Computed values

ordered HgS0.5Se0.5 (I-42d) was studied in LDA, where its C44 equals 23.87 GPa, its Hill-averaged Poisson ratio equals 0.386, its longitudinal sound velocity v_l (polycrystalline) equals 3.194 km/s, its transverse sound velocity v_t of the polycrystalline aggregate equals 1.378 km/s and its θ_D from the mean sound velocity equals 155.9 K.